Calculations on Mg2Sc2Cu3Zn in P-4m2 (on the lattice of Mg2Sc2Au3Zn) with r2SCAN+SOC yield a density of states within about 0.2 eV of the Fermi energy of 0.636 states/eV per atom. Calculations on InYK2O4 in P2/m with r2SCAN meta-GGA yield a ΔHf of -2.39 eV atom⁻¹. With PBEsol+D3(BJ), we obtain for CaSnSb2O8 in Cmmm a calculated electronic band gap of 0.93 eV. Calculations on SrMgAu2Al2 in P-3m1 with HSE06 hybrid DFT yield a ΔHf of -0.59 eV atom⁻¹.